- one Pd atom on substrate-free monolayer 1H-MoSe2 with a Mo-centred vacancy including three of its first-shell Se atoms (cut from the top face): rev-vdW-DF2 on r2SCAN+rVV10 geometries (remark: not checked against measurements; leaving the opening costs more) through-layer migration barrier for an atom landing on the upper face, relative to its landing site 0.50 eV, through-layer migration barrier for an atom landing on the lower face, relative to its landing site 0.02 eV
- amorphous HfO2 with 6.7 OH per nm², reaction O-H* + Hf(NEtMe)4 → O-Hf(NEtMe)3* + HNEtMe (Hf(NEtMe)4 = tetrakis(ethylmethylamido)hafnium) at a full inhibitor layer of bis(dimethylamino)dimethylsilane (bound by SiMe2(NMe2)2 + H* → SiC4H12N* + C2H7N; 1.7 per nm²), 1.19 nm² cell: r2SCAN+rVV10 (remark: a surface atom is drawn up, over an unknown barrier; an unconfirmed saddle; one patch of a glass that a learned potential made) QTAIM charge of the reacting O atom at the transition state -1.34 e, QTAIM charge of the reacting H atom at the transition state 0.57 e, QTAIM charge of the reacting Hf atom at the transition state 2.49 e, QTAIM charge of the reacting N atom at the transition state -1.23 e
- In-site-doped In2O3 (Ia-3) with [Nb]/([Nb] + [In]) = 3.12% (9.5×10²⁰ cm⁻³), periodic array of neutral dopants, site beside 6 O, at the undoped r2SCAN lattice, site symmetry 2, no spin-orbit coupling: r2SCAN (remark: not checked against measurements; another form is close in energy, and other methods may prefer it) energy shift of the top of the valence band on doping, with the cores of the host atoms lined up -0.080 eV, unfolded spectral weight of the valence band maximum 89 %, Nb contribution to the valence band maximum 0.0 %, shift of the conduction band minimum on doping, referenced to the host atomic cores -0.001 eV, spectral weight PKm(k) of the conduction band edge state 98 %, atom-projected weight of Nb at the conduction band edge EC 0.5 %
- rocksalt yttrium monotelluride [Fm-3m], r2SCAN structure: HSE06 (remark: without dispersion, so weakly bound layers or chains may lie too far apart; the lattice has imaginary phonons at 295 K in one or more functionals) ρλ at constant λ 12.1 ×10⁻¹⁶ Ω m²
- non-crystalline In-Zn oxide of metal composition In:Zn = 1:1, In atom (with a share of the trapped electrons; neighbours O at 2.11, 2.16, 2.16, 2.25 and 2.27 Å; nearest metal In at 2.82 Å; 3.74 Å from the defect) at an O vacancy holding one H (charge -1; as H on metal; the missing O was bonded to 1 In and 3 Zn; nearest metals Zn at 1.8 Å, Zn at 2.1 Å, In at 2.2 Å, Zn at 2.4 Å and Zn at 3.3 Å): r2SCAN (remark: such values missed their lab check, which had only other elements; a learned potential made the glass; it may ionize in a larger cell; metals trap two of the electrons, and in HSE06 such forms are almost never as stable as charge +1) ¹¹⁵In quadrupole coupling C_Q (eQV_zz/h) 186 MHz, EFG asymmetry parameter η 0.52
- BN [F-43m], vacancy of B, charge -2, spin 1/2, about C3v symmetry, nucleus: N with 4 B at 1.56 to 1.59 Å, 2.44 Å from the atom with the most spin, mean of 3 alike: DD-PBE0 on HSE06 geometries ¹⁴N Fermi contact hyperfine constant 8.25 MHz, ¹⁴N anisotropic hyperfine constant b (A∥ = a + 2b) 2.54 MHz, ¹⁴N quadrupole coupling constant e²qQ/h 0.09 MHz, atomic spin population (Voronoi partitioning) 0.040 electrons
- cyclo[C(CH2CH3)(O)CCCHCH] adsorbed on Ru(10-15): rev-vdW-DF2 (remark: this method missed its lab check) reaction energy to form it from the gases CH4, H2O and H2 5.87 eV
- cubic yttria, vacancy on the O sublattice (V_O), charge +1, spin 1/2, about C1 symmetry, nucleus: O with 4 Y at 2.17 to 2.35 Å, 6.23 Å from the atom with the most spin: r2SCAN on HSE06 geometries (remark: in a test radical the isotropic part was over 25% off the all-electron value) isotropic part of the ¹⁷O hyperfine tensor -8.81 MHz, ¹⁷O dipolar hyperfine coupling T (A∥ = a_iso + 2T) -1.46 MHz
- HfO2 in the monoclinic P21/c structure with 1.56% O-site vacancies, uncompensated, stress-free, Hf32O63 cell: HSE06 on r2SCAN+rVV10 geometries (remark: not checked against measurements) energy difference from the polar Pca2_1 phase, E − E(Pca2_1) -63.6 meV per formula unit
- gaseous tBu-amd⁺, singlet, rearranged, cation of: the neutral radical of the N,N'-di-tert-butylacetamidinato ligand: ωB97X-D3(BJ) min. signed Hirshfeld charge on one N atom -0.14 e, highest net charge on an individual nitrogen atom from Hirshfeld population analysis 0.00 e
- clean Ir(111), S atom (bonded to 2 H, and to Ir of the surface) of intact adsorbed H2S, coverage 0.98 per nm²: r2SCAN+rVV10 (remark: at best metastable, as a reacted form is lower) bond length d(S-H) 1.36 Å, adsorbate–surface S–Ir bond length 2.32 Å, height h above the top non-H atom of the adsorbate-free slab 2.4 Å
- ionization equilibrium [Cu(C2O4)(H2O)]⁻ ⇌ H⁺ + [Cu(C2O4)(OH)]²⁻ in water, ligand, in any protonation state: oxalate: r2SCAN-D4/SMD//B3LYP-D4 with 12 explicit outer waters (remark: the same calculation in ωB97M-V/SMD missed its lab check; the method's mean absolute error on like measurements is 2.6 log units) negative base-10 logarithm of the acid dissociation constant at 25 °C 8.2
- Ru_Mo in the outermost atomic layer of Mo(111): rev-vdW-DF2 (remark: this method missed its lab check on pure metals) energy to replace one molybdenum atom with ruthenium using the elemental solids as reservoirs -0.18 eV, energy of the impurity at this site relative to the same kind of site 5.2 Å deep (negative means more stable here) -0.73 eV
- antimony substituted for silicon at the Σ11 (113)[1-10] symmetrical tilt grain boundary in fluorite-structured NiSi2, one solute atom per 0.72 nm²: PBEsol (remark: not checked against measurements) ΔE_seg for the lowest-energy segregation site, bulk NiSi2 substitutional reference (negative = attractive) -1.72 eV
- polar orthorhombic (Pca21) HfO2 with Ce on 6.25% of the cation sites, (111) film at +3% biaxial strain, one quasi-random Hf30Ce2O64 cell, single domain, axis 1 the long one and 3 along the polarization as counted from fluorite: LDA (remark: not checked against measurements) second-order elastic constant C11 300 GPa, second-order elastic constant C22 379 GPa, second-order elastic constant C33 374 GPa, second-order elastic constant C23 117 GPa, second-order elastic constant C13 85 GPa, second-order elastic constant C12 109 GPa
- Re_Mo–V_S complex in free-standing monolayer 2H-MoS2: rev-vdW-DF2 (remark: not checked against measurements) formation energy when neutral (from hcp Re, bcc Mo and α-S) 3.93 eV
- the gas-phase dissociation YS⁺ → Y⁺ + S: ωB97M-V//ωB97X-D3(BJ) (remark: not checked against measurements; a ground state's spin is unsure; spin-contaminated) dissociation energy at 0 K 5.05 eV
- otherwise uncovered (10-10) surface of GaN, reaction H* + H* → H2(g) (recombinative desorption) at two bonded surface atoms (Al-H and N-H), 1.32 nm² cell: rev-vdW-DF2//r2SCAN+rVV10 (remark: not checked against measurements) overall reaction energy, products separated 1.58 eV, surface reaction energy excluding product desorption 1.38 eV, desorption energy of the volatile product 0.20 eV
- reactant complex of the gas-phase abstraction Rh(Me-amd)(CO)2 + H → Rh(CH3NC(CH2)NCH3)(CO)2 + H2, doublet; Me-amd: N,N'-dimethylacetamidinate: ωB97M-V//ωB97X-D3(BJ) (remark: not checked against measurements) H − H(separated reactants) at 298 K -108.2 kJ/mol
- a Si dangling bond (backed by three Si) near the interface of SiO2 on Si(001) (model 3), 0.8 Å into the Si from interface 2, total charge 0, reaction: Si• + H2 → Si-H + H: r2SCAN (remark: one path at one site in one model; a doubtful saddle; no saddle lies above both ends; the same calculation in HSE06 missed its lab check) forward barrier height 1.09 eV
- the gas-phase reaction WOBr3 → WOBr2 + Br: a collision-limit estimate on PBE0-D3(BJ) with Lindemann falloff (remark: not checked against measurements; a ground state's spin is unsure) log10 of an upper bound on the rate constant in s⁻¹ at 300 °C, in 100 Pa of N2 -12.0
- a-In–Ga–Zn–O with cation ratio In:Ga:Zn = 2:1:1, In atom (bonded to 6 O; 3.22 Å from the defect) at interstitial H (charge +1; as a hydroxyl; nearest metals In at 2.7 Å, In at 2.7 Å, In at 2.8 Å, In at 3.2 Å and Ga at 3.4 Å): LAK on r2SCAN geometries (remark: such values missed their lab check, which had only other elements; a learned potential made the glass; the sign means little, as η is near 1) ¹¹⁵In quadrupole coupling C_Q (eQV_zz/h) -295 MHz
- β-Si3N4(0001) surface terminated with 6.0 OH nm⁻² and 6.0 NH nm⁻², reaction O-H* + HfCl4 → O-HfCl3* + HCl, 1.50 nm² cell: optB88-vdW//r2SCAN+rVV10 (remark: not checked against measurements; the slab has a lower form) final-state energy with products adsorbed, relative to reactants at infinite separation -0.17 eV, ΔE, separated reactants → separated products 0.24 eV, ΔE_rxn (separated reactants → separated products, surface annealed) -0.20 eV, ΔE_des (gaseous product) 0.41 eV
- In single atom + V_S(top) in free-standing 1T-TiS2 monolayer: HSE06+rVV10 on r2SCAN+rVV10 geometries (remark: the same calculation in r2SCAN+rVV10 missed its lab check) E_ads at the most favorable site, referenced to the isolated atom, positive for binding 3.02 eV, penetration transition-state energy vs. free atom -0.12 eV, most favourable site energy, adatom on the perfect sheet taken as zero -0.23 eV, energy change from an adatom on the pristine sheet to the transition state for crossing the sheet 2.67 eV